First-principles data

At the r2SCAN+rVV10 level, a P2_1/m HfS3(001)/I-42d CuGaS2(110) stack shows an ideal work of separation (W_sep) of 0.300 J/m2, a shortest nearest-neighbor distance across the interface of 2.38 angstrom and an interfacial dipole of -0.625 eV.

At the HSE06 + spin-orbit coupling level, the Ge/Al0.25In0.75P interface grown on GaAs(110) (remark: this method failed a lab check: barrier for electrons) shows a conduction band lineup (second layer measured from the first layer) of 0.225 eV.

At the r2SCAN with HSE06 band edges level, Ti on an AlGaAs2(110) substrate (remark: this method failed a lab check: a barrier's change between two contacts on one III–V crystal; this method failed a lab check: a barrier's change between two nitrides or other such compounds on Si or Ge) shows an n-type Schottky barrier height of 0.753 eV and a p-type Schottky barrier height of 0.987 eV.

According to r2SCAN+rVV10, a P-3m1 Ti2O(10-10)/P4/nmm PbBrF(001) stack has a shortest nearest-neighbor distance across the interface of 2.56 angstrom and an interfacial dipole of -0.992 eV.

At the r2SCAN level, La3O6Y(0001) (No. 148) shows a specific surface energy of 1.04 J/m2.

At the r2SCAN+rVV10 with HSE06 band edges level, Pm-3m BaMoO3(100)/P-4m2 Ga2AsP(001) [zincblende (100)], coincidence cell 4 (remark: this method failed a lab check: a barrier's change between two metals on one substrate) shows an n-type Schottky barrier height of 0.520 eV and a p-type Schottky barrier height of 1.24 eV.

At the r2SCAN level, GaLi2Mg (No. 216) shows a formation energy from the elements of -0.25 eV/atom.

According to r2SCAN+rVV10 with HSE06 band edges, Fm-3m Ag(111)/P-3m1 Ge2Sb2Te5(0001), coincidence cell 2 (remark: this method failed a lab check: a barrier's change between two metals on one substrate) has an n-type Schottky barrier height of -0.113 eV and a p-type Schottky barrier height of 0.446 eV.

At the r2SCAN+rVV10 with HSE06 band edges level, the P4_2/mnm MgSb2O6(100)/Pm-3m BaSnO3(100) heterointerface shows a valence band lineup (film measured from the substrate) of -0.540 eV and a conduction band lineup (film measured from the substrate) of 0.148 eV.

At the r2SCAN+rVV10 level, Im-3m V(110) on Fd-3m Ca2Nb2O7(110) (remark: this method failed a lab check: work of separation) shows an ideal work of separation (W_sep) of 2.24 J/m2.

At the r2SCAN+rVV10 level, a R-3m Bi2Te3(0001)/Fm-3m KCl(100) stack shows an ideal work of separation (W_sep) of 0.184 J/m2, a shortest nearest-neighbor distance across the interface of 3.65 angstrom and an interfacial dipole of 0.292 eV.

According to r2SCAN with HSE06 band edges, Ni3Sc on an a-HfO2 substrate (remark: a learned potential made the glass; doubtful) has a p-type Schottky barrier height of 4.00 eV.